Computed values

crystal & case & theory & remark & mean cation Bader charge Q$_{B}$ in cation layer 7 from the positively polarised surface [e] & mean cation Bader charge Q$_{B}$ in cation layer 8 from the positively polarised surface [e] \\
\hline
isolated slab with 8 metal-atom layers built from bulk ferroelectric Pca21 HfO$_{2}$ in the (101) orientation & polar axis c, with 3 × (O replaced by NH) on each face per 36 Å² cell & r2SCAN+rVV10 & not checked against measurements; it may have no barrier to the lower form; only metastable & 2.60 & 2.50 \\
a free-standing (011) film of 8 cation layers cut from polar orthorhombic (Pca21) Hf0.5Zr0.5O2 & polar axis c, Hf and Zr in alternate planes, with 1 × (F⁻ added on the positive face and H⁺ added on the negative face) per 37 Å² cell & r2SCAN+rVV10 & not checked against measurements & 2.68 & 2.62 \\